DFT results

When the 24 Ga atoms in low-density amorphous InGaZnO4 (5.24 g/cm³) (defect-free, quenched sample 5) is calculated with LAK on r²SCAN geometries (remark: such values missed their lab check; a learned potential made the glass), the mean size of the quadrupole coupling C_Q of ⁷¹Ga (over all) is 14.8 MHz and the mean size of the quadrupole coupling C_Q of ⁷¹Ga (over the 23 bonded to 4 O) is 14.9 MHz.